{"compound": "TiNb2GeC2", "space_group": "P63/mmc", "method": "GGA-PBEsol", "mean linear thermal expansion at 300 K in the full quasi-harmonic approximation by PBEsol [10⁻⁶/K]": 7.0, "share of the other modes' expansion at 300 K that stiffening modes cancel, by PBEsol [%]": 0.0}
{"compound": "Rb2KPtGe4", "space_group": "Pmmn, no. 59", "method": "r2SCAN+rVV10", "energy of formation [eV/atom]": -0.30}
{"compound": "HfSn2", "space_group": "P6222, no. 180", "system": "wavelength: 633, thickness: 10", "method": "r²SCAN", "chroma C*": 1, "share of sunlight that a flat surface absorbs [%]": 41, "transmittance of daylight through a film 10 nm thick [%]": 18, "width of the hyperbolic range of photon energy [eV]": 0.00, "contrast of the reflectance between polarisations at 633 nm [points]": 6}
{"compound": "Cs2Te2O5", "space_group": "Amm2, no. 38", "method": "HSE06 with spin-orbit coupling", "share of the conduction edge's spins on one axis in HSE06 [%]": 98, "spin splitting at the conduction edge in HSE06 [meV]": 20, "band gap with spin-orbit coupling in HSE06 [eV]": 3.16, "share of the valence edge's spins on one axis in HSE06 [%]": 51, "spin splitting at the valence edge in HSE06 [meV]": 12, "Rashba coefficient of the conduction edge in HSE06 [eV Å]": 0.51}
{"compound": "Ba3Ge2C6H3", "space_group": "R3m", "method": "r²SCAN", "volume [Å³/atom]": 16.3}
{"compound": "Ba3Br5F", "space_group": "Amm2, no. 38", "method": "r2SCAN+rVV10", "volume [Å³/atom]": 30.2}
{"compound": "chromic anhydride", "space_group": "P3121, no. 152", "method": "the Bethe-Salpeter equation (on r2SCAN's bands)", "binding energy of the lowest singlet exciton by the Bethe-Salpeter equation [eV]": 1.530, "height of the lowest singlet exciton above the lowest triplet [meV]": 493.2}
{"compound": "LiNiRhGe", "space_group": "F-43m, no. 216", "method": "GGA-PBEsol", "resistivity at 300 K of a square wire 8 nm wide [μΩ cm]": 28.5}